First-principles data

Task: estimate the PBEsol result for C on Ge's site next to In on Ge's site in diamond-cubic Ge [Fd-3m] (at the measured lattice, charge -1, C3v symmetry).
Answer: mean distance from C to 3 Ge neighbours (for the defect's C, 64-site cell, one k-point) 2.053 Å